Task: estimate the r²SCAN with a full core hole result for an O atom (neighbours In at 2.09 Å (which has 5 O), In at 2.21 Å (6 O), In at 2.27 Å (6 O), In at 2.28 Å (6 O)) in non-crystalline In–Ga–Zn oxide with [In]:[Ga]:[Zn] = 4:2:3 (defect-free quenched configuration #5, spectral broadening 1 eV, measured ZnO peak used as the energy calibration standard) (remark: such values missed their lab check; a learned potential made the glass).
Answer: O K-edge absorption onset at a cross section of 0.25 Mb 531.26 eV, O K-edge XAS centroid (528–548 eV) 538.41 eV, E<sub>peak</sub> (O K-edge XAS, peak 1 of 4) 533.0 eV, O K-edge XAS peak position (peak 2 of 4) 537.8 eV, position of the 3rd of 4 oxygen K-edge X-ray absorption peaks 540.1 eV and energy position of peak 4 of 4 in the O K-edge X-ray absorption near-edge structure 545.2 eV

Q: What does r²SCAN ΔSCF on r²SCAN+rVV10 geometries give for a V atom (in ClOV; bonded to O and Cl, and to 2 O of the surface) of the adsorbed product of the step O-VOCl2* + H → O-VOCl* + HCl (earlier: VOCl3 binds at O-H and loses Cl as HCl) on α-cristobalite SiO<sub>2</sub>(101) surface with 4.9 single silanol groups per nm² (surface coverage 0.61 nm⁻²) (remark: its lab check passed, but had no case like this; its calibration, in a metal, may not carry over; the product may have lower forms; less sure, as electrons probably drifted into a level that the hole pulls down; about the mean of a spin-split line; less sure for a transition metal in a compound)?
A: The BE(V 2p3/2) relative to E<sub>vac</sub> of the surface prior to adsorption (single-line experimental calibration) is 522.27 eV.

Q: What does r²SCAN with semicore states give for the 48 Zn atoms in non-crystalline In–Ga–Zn oxide with [In]:[Ga]:[Zn] = 1:1:4 (quenched, defect-free, sample ID 6) (remark: such values missed their lab check; a learned potential made the glass)?
A: The all-site mean magnitude of C_Q (eQV_zz/h) for ⁶⁷Zn is 19.8 MHz, the average absolute ⁶⁷Zn NQCC (C_Q) across the 43 sites bonded to 4 O atoms is 19.9 MHz and the average absolute ⁶⁷Zn NQCC (C_Q) across the 5 sites bonded to 5 O atoms is 18.5 MHz.

Task: estimate the ωB97M-V/SMD//B3LYP-D4 result for the aqueous cleavage of the Hf-O bond of Hf(OH)3-OTi(OH)3 (a cluster model of doped or mixed HfO2) by HCl (3 further explicit waters, etchant at 1 mol/L, its parts already together, a path on which the metal first binds the new group) (remark: this method missed its lab check; includes the metal's uptake of water; the metal may hold too few waters; forms with a further bridge, which can be much lower, were left out).
Answer: product-complex free energy at 25 °C, referenced to the free reactants -67.1 kJ/mol

Task: estimate the r²SCAN ΔSCF on r²SCAN+rVV10 geometries result for a C atom (in C3H7O; bonded to 3 H and C; one of 2 alike) of reacted Ti(OiPr)4 (split into C9H21O3Ti (on O and Zr) and C3H7O (on Zr)) on clean (-111)-oriented monoclinic ZrO<sub>2</sub> surface (surface coverage 0.56 nm⁻²) (remark: not checked against measurements; other products may be lower).
Answer: core-level C 1s binding-energy shift (relative to C bonded to 3 H and C in gaseous Ti(OiPr)4) -0.70 eV, initial-state part of the C 1s shift (relative to C bonded to 3 H and C in gaseous Ti(OiPr)4) 0.25 eV and final-state (screening) part of the C 1s shift (relative to C bonded to 3 H and C in gaseous Ti(OiPr)4) -0.95 eV

Task: estimate the r²SCAN with semicore states result for a Zn atom (bonded to 5 O at 1.98 to 2.16 Å) in non-crystalline In–Ga–Zn oxide with [In]:[Ga]:[Zn] = 5:1:6 (quenched, defect-free, sample ID 7) (remark: such values missed their lab check; a learned potential made the glass).
Answer: electric quadrupole interaction constant C_Q(⁶⁷Zn) 20.1 MHz

Task: estimate the DFT (r2SCAN) result for diffusion of In along the coincidence interface between Rh(111) and Ti-terminated TiN(111) (domain-matched at 16:13 surface unit cells, 13.9° twist, TiN carrying strains of -0.4% and -0.4%) (remark: this method missed its lab check; an idealized interface).
Answer: relative energy of substitutional In, referenced to the most stable In state there 0.00 eV

Task: estimate the r²SCAN+rVV10 result for the reaction Ga-N-H* + SiH2I2 → Ga-N-SiH2I* + HI (next cycle's ligand exchange; following N-H* + GaMe3 → N-GaMe2* + CH4 and then N-GaMe2* + NH3 → N-GaMe(NH2)* + CH4 and then N-GaMe(NH2)* + NH3 → N-Ga(NH2)2* + CH4; the grafted Ga is bonded to one N and one NH2 of the surface) on β-Si3N4(0001) with 6.0 NH2 and 6.0 NH per nm² (1.50 nm² cell).
Answer: zero-point energy correction to the activation barrier from the adsorbed state -0.02 eV, zero-point energy correction to the transition-state energy relative to the separated reactants 0.01 eV, zero-point energy correction to the adsorption energy before reaction 0.04 eV and ZPE correction to the reaction energy from separated reactants to separated products -0.13 eV

Q: What does RPBE+D4 give for phosphorus at the coincidence interface joining Cu(111) to a graphene bilayer (1 solute per 0.66 nm², 12:13 surface-cell coincidence, twist 16.1°, graphene strain -1.5% and -1.5%) (remark: not checked against measurements; an idealized interface, with no sites tried inside the graphene)?
A: The solute segregation energy to the lowest-energy site from a substitutional site in bulk Cu (negative if bound) is -0.88 eV.

Q: What does DFT (r2SCAN) give for an O atom (bonded to 2 In and 2 Ga; 3.42 Å from the defect) at an O vacancy (charge +2; the missing O was bonded to 3 In and 1 Ga; nearest metals In at 2.0 Å, In at 2.1 Å, Ga at 2.3 Å, In at 2.5 Å and Ga at 3.3 Å) in amorphous In-Ga mixed oxide with a molar In-to-Ga ratio of 1:1 (remark: such values missed their lab check; a learned potential made the glass)?
A: The ¹⁷O NMR quadrupolar coupling parameter C_Q is -2.63 MHz and the asymmetry parameter η of the electric field gradient tensor is 0.61.

Task: estimate the DFT (r2SCAN) result for a Ga atom (bonded to 4 O; 3.85 Å from the defect) at interstitial H (charge -1; as a hydroxyl; nearest metals Ga at 2.4 Å, Ga at 2.4 Å, Ga at 2.6 Å, Ga at 2.6 Å and Ga at 2.6 Å) in amorphous form of Ga<sub>2</sub>O<sub>3</sub> (remark: not checked against measurements; a learned potential made the glass; metals trap two of the electrons; includes a lasting rearrangement of the glass; without the cell's charged background, about 0.2 eV higher per unit of positive charge; with the core hole its sign may differ).
Answer: initial-state Ga 1s core-level binding energy shift relative to the Ga average in the defect-free film 0.02 eV and change in the atom's initial-state Ga 1s binding energy on introducing the defect -0.10 eV

Q: What does transition-state theory with Eckart tunneling on PW6B95-D3(BJ)//ωB97X-D3(BJ) give for the gas-phase protolysis MoO2F2 + H2O2 → MoO2(OOH)F + HF (remark: the same calculation in ωB97M-V missed its lab check on rates)?
A: The log10 k at 100 °C (high-pressure limit, k in cm³ molecule⁻¹ s⁻¹) is -19.1, the log10 k at 200 °C (high-pressure limit, k in cm³ molecule⁻¹ s⁻¹) is -18.2, the log10 k at 300 °C (high-pressure limit, k in cm³ molecule⁻¹ s⁻¹) is -17.5 and the log10 k at 400 °C (high-pressure limit, k in cm³ molecule⁻¹ s⁻¹) is -17.0.

Q: What does DFT (r2SCAN) give for a freestanding [10-10]-oriented nanowire, 0.77 nm in diameter, of Re (No. 194) (15 atoms per unit cell)?
A: The N(E<sub>F</sub>) is 0.828 states/(eV atom).

Q: What does r²SCAN+rVV10 on r²SCAN geometries give for interstitial Ge in amorphous SiBCN containing 8% H (in charge state +2, E<sub>F</sub> = (E<sub>VBM</sub> + E<sub>CBM</sub>)/2, averaged over the most favourable site per cell) (remark: not checked against measurements; the glass is a bond-switching model; the guest binds to a flaw of the glass in some cells; the glass settled further in some cells)?
A: The heat of solution relative to bulk Ge is 0.86 eV and the solution energy with a gas-phase Ge atom as reference is -3.20 eV.

Task: estimate the HSE06-D3(BJ)//r²SCAN+rVV10 result for the reaction SiCl2(g) → SiCl2* (addition to dangling bonds; the Si atom bridges the two sites) at the two atoms of one dimer (bare Si and bare Si) on otherwise H-covered cubic SiC(001)-2×1 (3C polytype) (in-plane supercell area 1.52 nm²) (remark: not checked against measurements).
Answer: reaction energy ΔE, separated reactants → product -3.06 eV

Task: estimate the ωB97M-V/SMD//B3LYP-D4 result for the fourth intermediate in the aqueous cleavage of the Si-O bond of SiF3-OSi(OH)3 (a cluster model of SiO2) by OH⁻ (6 further explicit waters, etchant at 1 mol/L, associative path; at this point: adduct).
Answer: Si-O Wiberg bond order (bond to the leaving group) 0.53, IAO charge on the central Si atom 1.91 e and IAO-derived partial atomic charge on the O being displaced -1.04 e